{"formula": "4H-silicon carbide", "case": "vacancy-bismuth pair (V_Si–Bi_Si), in the lowest form on its migration path", "xc": "DFT-HSE06", "remark": "a rival form or path lies close; not checked against measurements", "relaxation volume at charge -2, Fermi level at the top of the valence band [Å³]": 5.6, "relaxation volume at charge -2, Fermi level at the bottom of the conduction band [Å³]": 4.8}
{"formula": "a-InGaZnO₄ obtained at a quenching rate of 270 K ps⁻¹", "case": "Zn atom (neighbours O at 1.93, 1.94, 1.98 and 2.02 Å; nearest metal In at 2.93 Å; 3.76 Å from the defect) at an O vacancy (charge +2; the missing O was bonded to 2 In and 2 Zn; nearest metals Zn at 1.6 Å, Zn at 1.9 Å, In at 2.5 Å, In at 2.6 Å and Ga at 3.0 Å)", "xc": "r²SCAN ΔSCF", "remark": "not checked against measurements; a learned potential made the glass; includes a lasting rearrangement of the glass; without the cell's charged background, about 0.2 eV higher per unit of positive charge", "Zn 2p binding energy relative to the average for zinc in the defect-free film [eV]": -0.32}
{"formula": "single gas-phase pair of neutral Ru and Xe atoms", "case": "lowest electronic state found, classical scattering by the repulsive part of the potential, by centre-of-mass energy", "xc": "scalar-relativistic CCSD(T)", "remark": "not checked against measurements; less sure, as one determinant describes the pair poorly", "cross section for momentum transfer at an energy of 1000 eV [Å²]": 1.98, "cross section for momentum transfer at an energy of 3000 eV [Å²]": 1.08}
{"formula": "ruthenium metal", "sg": "P6₃/mmc, hexagonal", "case": "titanium diffusion by exchange with a vacancy, on Ru's site, paired with a vacancy of Ru", "xc": "optB86b-vdW on r²SCAN geometries", "remark": "the same calculation in r2SCAN missed its lab check on differences between solutes", "Q with thermal equilibrium vacancies [eV]": 5.04, "activation energy of diffusion at a fixed vacancy concentration [eV]": 2.11}
{"formula": "a Si vacancy near the interface of HfO2 on Si(001)", "case": "4.6 Å into the Si from interface 1, the upper (001) face of Si against HfO2, at a site bonded to 4 Si", "xc": "DFT-HSE06", "remark": "one site in one model; the defect moves or rebonds away from this site", "net spin polarization N↑ − N↓ in charge state -1 [Bohr magnetons]": 1, "shortest Si-Si distance across the vacancy in charge state -1 [angstrom]": 2.41, "Hirshfeld spin moment of the Si atom carrying the most spin, charge state -1 [Bohr magnetons]": 0.41}
{"formula": "H loss from gas-phase WH₄⁺ to give rearranged WH₃⁺", "xc": "ωB97M-V//ωB97X-D3(BJ)", "remark": "not checked against measurements; a ground state's spin is unsure", "fragmentation energy at 0 K [eV]": 2.67}
{"formula": "amorphous phase of In-Ga-Zn-O with 2:1:2 cation stoichiometry", "case": "O atom (neighbours Ga at 1.86 Å (which has 4 O), Ga at 1.86 Å (3 O), In at 2.18 Å (6 O); 5.42 Å from the defect) at an O vacancy holding one H (charge 0; as H on metal; the missing O was bonded to 2 In and 2 Zn; nearest metals Zn at 1.9 Å, In at 2.1 Å, In at 2.3 Å, Zn at 2.4 Å and Ga at 2.7 Å)", "xc": "HSE06 on r²SCAN geometries", "remark": "not checked against measurements; a learned potential made the glass; it may ionize in a larger cell; this form is never the stable one in HSE06", "¹⁷O isotropic hfcc [MHz]": -59.7, "oxygen-17 principal hyperfine parameter A of smallest magnitude [MHz]": -47.7, "principal value of A(¹⁷O) with the second-largest magnitude [MHz]": -48.1, "largest-magnitude principal value of the ¹⁷O hyperfine tensor [MHz]": -83.2}
{"formula": "amorphous In-Ga-Zn oxide (In:Ga:Zn = 1:3:6)", "case": "O atom (neighbours Zn at 1.88 Å (which has 4 O), Zn at 1.94 Å (3 O), In at 2.11 Å (5 O), Zn at 2.41 Å (5 O); 3.21 Å from the defect) at an O vacancy (charge 0; the missing O was bonded to 1 Ga and 3 Zn; nearest metals Zn at 1.5 Å, Zn at 1.6 Å, Zn at 1.9 Å, Ga at 2.6 Å and Zn at 3.1 Å), 1 eV broadening, energy scale calibrated to ZnO's measured peak", "xc": "r²SCAN with a full core hole", "remark": "not checked against measurements; a learned potential made the glass; includes a lasting rearrangement of the glass", "absolute height of the 1st of 4 peaks in the oxygen K-edge absorption spectrum [Mb]": 0.77, "peak absorption cross section at the oxygen K edge (2nd peak out of 4) [Mb]": 0.89, "σ_peak (O K-edge XAS, peak 3 of 4) [Mb]": 0.59, "photoabsorption cross-section σ at O K-edge peak 4 of 4 [Mb]": 0.37}